Calculated properties

Formula, System, Theory, Remark, Lower bound on the imaginary frequency of the transition state [1/cm]
hydroxylated α-quartz SiO2(0001) (9.7 geminal silanols/nm²), "etch step (*O)2SiF2 + CHF3(g) → (*O)SiF3 + *OCHF2 (CHF3 breaking the Si-O back bond), simulation box with 1.44 nm² in-plane area", r2SCAN+rVV10, so low a frequency is only rough, 106
Si(111) with one H bonded to every outermost Si atom, "etch step (*Si)3SiH + HF(g) + H2O(g) → (*Si)3SiF + H2(g) + H2O(g) (HF replacing H, with H2O as the proton's relay), periodic surface cell, 1.15 nm² in area", r2SCAN+rVV10, -, 427
"Si0.5Ge0.5(100) fully covered by OH–Si–Ge–H dimers, with the adsorbates on alternating sides of the row", "etch step (*Ge)2(*GeH)Si(OH) + HF(g) + H2O(g) → (*Ge)2(*GeH)SiF + H2O(g) + H2O(g) (HF replacing OH, with H2O as the proton's relay), at the silicon atom that originally has one 1.66 Å Si-O bond and 2.39, 2.39 and 2.46 Å Si-Ge bonds, losing the 1.66 Å bond, 1.22 nm² per cell", r2SCAN+rVV10, one random arrangement of the alloy; the saddle covers only part of the step; so low a frequency is only rough, 125
"fluorinated monoclinic ZrO2(-111), with 18.0 F per nm²", "etch step *ZrF4 + HCl(g) → *ZrF4-Cl + H (on 1 O) (HCl splitting its H-Cl bond), at a site with one Zr that starts bonded to O at 1.97, O at 1.99, O at 2.24, F at 2.02, F at 2.07, F at 2.16 and F at 2.36 Å, 1.33 nm² cell", r2SCAN+rVV10, "the saddle may be that of another motion; the surface is metastable, as it has a lower form; so low a frequency is only rough", 48
bare (0001) surface of β-Si3N4, "etch step CF3I(g) → CF2 (on 1 N) + F (on 1 Si) + I (on 1 Si) (CF3I breaking its C-I bond), simulation box with 1.50 nm² in-plane area", r2SCAN+rVV10, "the surface is metastable, as it has a lower form; so low a frequency is only rough", 190
GaN(10-10) surface with one OH on every surface Ga atom and one H on every surface N atom, "etch step *Ga + *NH + HCl(g) + H2O(g) → *Ga-Cl + *NH-H + H2O(g) (HCl splitting its H-Cl bond over Ga and NH, with H2O as the proton's relay), simulation box with 0.99 nm² in-plane area", r2SCAN+rVV10, so low a frequency is only rough, 56
H-covered Ge(111), "reaction Si2H6(g) + H* → Si2H5* + H2(g) (exchange with a surface group; the molecule's Si atom gives one of its own H atoms to the leaving group, and takes the surface's) at a surface Ge atom, 1.25 nm² cell", r2SCAN+rVV10, -, 764